## rutile MoO2 (P42/mnm)
r2SCAN+U results
transport spin polarization for the optimal current direction: 0.0 %
largest altermagnetic band splitting: 0.00 eV
mean altermagnetic band splitting: 0.000 eV
E(lowest non-altermagnetic order) − E(lowest altermagnetic order): -179.2 meV per magnetic atom

## LaCrS$_3$ (#62)
r2SCAN meta-GGA results
transport spin polarization for the optimal current direction: 0.0 %
largest altermagnetic band splitting: 0.00 eV
mean altermagnetic band splitting: 0.000 eV
E(lowest non-altermagnetic order) − E(lowest altermagnetic order): 0.0 meV per magnetic atom

## Ni$_2$(BO$_3$)(NO$_3$) (#155)
r2SCAN+U results
transport spin polarization for the optimal current direction: 0.0 %
largest altermagnetic band splitting: 0.00 eV
mean altermagnetic band splitting: 0.000 eV
E(lowest non-altermagnetic order) − E(lowest altermagnetic order): -1.8 meV per magnetic atom

## MnTiO$_4$ (#109)
r2SCAN meta-GGA results
transport spin polarization for the optimal current direction: 0.0 %
largest altermagnetic band splitting: 0.00 eV
mean altermagnetic band splitting: 0.000 eV
E(lowest non-altermagnetic order) − E(lowest altermagnetic order): -6.2 meV per magnetic atom

## NaLa6FeI12 (R-3)
r2SCAN+rVV10 results
transport spin polarization for the optimal current direction: 0.0 %
largest altermagnetic band splitting: 0.00 eV
mean altermagnetic band splitting: 0.000 eV

## orthorhombic CsAgCrF6 (Imma)
r2SCAN+rVV10 results
transport spin polarization for the optimal current direction: 0.0 %
largest altermagnetic band splitting: 0.00 eV
mean altermagnetic band splitting: 0.000 eV
E(lowest non-altermagnetic order) − E(lowest altermagnetic order): -59.8 meV per magnetic atom

## MnTaO$_3$F (#9)
r2SCAN+U results
transport spin polarization for the optimal current direction: 0.0 %
largest altermagnetic band splitting: 0.00 eV
mean altermagnetic band splitting: 0.000 eV
E(lowest non-altermagnetic order) − E(lowest altermagnetic order): -0.7 meV per magnetic atom

## ThFeGe (I41md)
r2SCAN meta-GGA results
transport spin polarization for the optimal current direction: 47 %
largest altermagnetic band splitting: 0.61 eV
mean altermagnetic band splitting: 0.096 eV
E(lowest non-altermagnetic order) − E(lowest altermagnetic order): 35.7 meV per magnetic atom

## MnSc2CrO6 (P21/c)
r2SCAN meta-GGA results
transport spin polarization for the optimal current direction: 0.0 %
largest altermagnetic band splitting: 0.00 eV
mean altermagnetic band splitting: 0.000 eV
E(lowest non-altermagnetic order) − E(lowest altermagnetic order): -0.5 meV per magnetic atom

## CuCl$_2$·2H$_2$O (#53)
r2SCAN+rVV10 results
transport spin polarization for the optimal current direction: 0.0 %
largest altermagnetic band splitting: 0.00 eV
mean altermagnetic band splitting: 0.000 eV
E(lowest non-altermagnetic order) − E(lowest altermagnetic order): -2.9 meV per magnetic atom

## Cs$_2$ReCl$_4$F$_2$ (#12)
r2SCAN+rVV10 results
transport spin polarization for the optimal current direction: 0.0 %
largest altermagnetic band splitting: 0.00 eV
mean altermagnetic band splitting: 0.000 eV

## NiFeOF$_3$ (#113)
r2SCAN+U results
transport spin polarization for the optimal current direction: 0.0 %
largest altermagnetic band splitting: 0.00 eV
mean altermagnetic band splitting: 0.000 eV
E(lowest non-altermagnetic order) − E(lowest altermagnetic order): -0.2 meV per magnetic atom

## Fe$_2$O(AsO$_4$) (#141)
r2SCAN meta-GGA results
transport spin polarization for the optimal current direction: 85 %
largest altermagnetic band splitting: 0.67 eV
mean altermagnetic band splitting: 0.179 eV
E(lowest non-altermagnetic order) − E(lowest altermagnetic order): 50.2 meV per magnetic atom

## Cr$_2$VS$_3$ (#193)
r2SCAN+rVV10 results
transport spin polarization for the optimal current direction: 0.0 %
largest altermagnetic band splitting: 0.26 eV
mean altermagnetic band splitting: 0.037 eV
E(lowest non-altermagnetic order) − E(lowest altermagnetic order): 22.7 meV per magnetic atom

## KCu2F6 (Ima2)
r2SCAN meta-GGA results
transport spin polarization for the optimal current direction: 0.0 %
largest altermagnetic band splitting: 0.00 eV
mean altermagnetic band splitting: 0.000 eV
E(lowest non-altermagnetic order) − E(lowest altermagnetic order): -7.1 meV per magnetic atom

## VOBr2 (Imm2)
r2SCAN+U results
transport spin polarization for the optimal current direction: 0.0 %
largest altermagnetic band splitting: 0.00 eV
mean altermagnetic band splitting: 0.000 eV

## Ca2Cu(AsO4)2·2H2O (P21/c)
r2SCAN meta-GGA results
transport spin polarization for the optimal current direction: 0.0 %
largest altermagnetic band splitting: 0.00 eV
mean altermagnetic band splitting: 0.000 eV
E(lowest non-altermagnetic order) − E(lowest altermagnetic order): 0.0 meV per magnetic atom

## double perovskite Sr$_2$MnMoO$_6$ (#14)
r2SCAN+U results
transport spin polarization for the optimal current direction: 0.0 %
largest altermagnetic band splitting: 0.00 eV
mean altermagnetic band splitting: 0.000 eV
E(lowest non-altermagnetic order) − E(lowest altermagnetic order): -3.4 meV per magnetic atom

## CsMnAs (#129)
r2SCAN+rVV10 results
transport spin polarization for the optimal current direction: 0.0 %
largest altermagnetic band splitting: 0.00 eV
mean altermagnetic band splitting: 0.000 eV

## Ni$_2$NbO$_3$F$_3$ (#31)
r2SCAN+U results
transport spin polarization for the optimal current direction: 0.0 %
largest altermagnetic band splitting: 0.00 eV
mean altermagnetic band splitting: 0.000 eV
E(lowest non-altermagnetic order) − E(lowest altermagnetic order): -0.4 meV per magnetic atom

## RaV$_2$H$_6$ (#227)
r2SCAN meta-GGA results
transport spin polarization for the optimal current direction: 0.0 %
largest altermagnetic band splitting: 0.00 eV
mean altermagnetic band splitting: 0.000 eV
E(lowest non-altermagnetic order) − E(lowest altermagnetic order): 0.0 meV per magnetic atom

## Mo$_2$O$_3$ (#167)
r2SCAN+U results
transport spin polarization for the optimal current direction: 0.0 %
largest altermagnetic band splitting: 0.00 eV
mean altermagnetic band splitting: 0.000 eV
E(lowest non-altermagnetic order) − E(lowest altermagnetic order): -195.2 meV per magnetic atom

## VOF$_2$ (#43)
r2SCAN meta-GGA results
transport spin polarization for the optimal current direction: 0.0 %
largest altermagnetic band splitting: 0.00 eV
mean altermagnetic band splitting: 0.000 eV
E(lowest non-altermagnetic order) − E(lowest altermagnetic order): -2.2 meV per magnetic atom

## Cs$_2$IrOCl$_5$ (#63)
r2SCAN+rVV10 results
transport spin polarization for the optimal current direction: 0.0 %
largest altermagnetic band splitting: 0.00 eV
mean altermagnetic band splitting: 0.000 eV